{"compound": "freestanding (010)-oriented antipolar Pbca ZrO2 thin film with a thickness of 6 cation layers", "system": "indexing cell 10.1 Å × 5.3 Å × 5.1 Å, H2O uptake of 5 per 51 Å² per side", "method": "r2SCAN on r2SCAN+rVV10 geometries", "remark": "not checked against measurements; some molecules are loosely bound and turn easily; sensitive to the arrangement of H", "vacuum-level difference ΔE_vac between the two sides (absolute value) [eV]": 0.01}
{"compound": "freestanding (100)-oriented antipolar Pbca HfO2 thin film with a thickness of 6 cation layers", "system": "indexing cell 10.0 Å × 5.2 Å × 5.0 Å, H2O uptake of 2 per 26 Å² per side", "method": "PBEsol on r2SCAN+rVV10 geometries", "remark": "not checked against measurements; sensitive to the arrangement of H", "vacuum-level difference ΔE_vac between the two sides (absolute value) [eV]": 0.00}
{"compound": "isolated slab with 5 metal-atom layers built from bulk P42/nmc Hf0.5Zr0.5O2 in the (101) orientation", "system": "cations ordered in alternating Hf and Zr planes, 2 H2O added to each face of the 45 Å² surface cell, Miller indices for a 3.6 × 3.6 × 5.2 Å cell", "method": "LDA on r2SCAN+rVV10 geometries", "remark": "not checked against measurements; it may have no barrier to the lower form; sensitive to the arrangement of H; only metastable", "vacuum-level difference ΔE_vac between the two sides (absolute value) [eV]": 0.44}
{"compound": "isolated slab of 6 cation layers cut parallel to the (001) plane of β-Ga2O3 (space group C2/m)", "system": "hkl for a 12.2 × 3.0 × 5.8 Å cell, 2×1 in-plane cell, +1 H2O per face per 37 Å²", "method": "LDA on r2SCAN+rVV10 geometries", "remark": "not checked against measurements; sensitive to the arrangement of H", "vacuum-level difference ΔE_vac between the two sides (absolute value) [eV]": 0.00}
{"compound": "free-standing rutile (P42/mnm) TiO2(001) slab with 10 cation layers", "system": "2×2 surface unit cell, area 84 Å², H2O adsorbed on both sides, 4 on each", "method": "PBEsol on r2SCAN+rVV10 geometries", "remark": "not checked against measurements; sensitive to the arrangement of H", "vacuum-level difference ΔE_vac between the two sides (absolute value) [eV]": 0.01}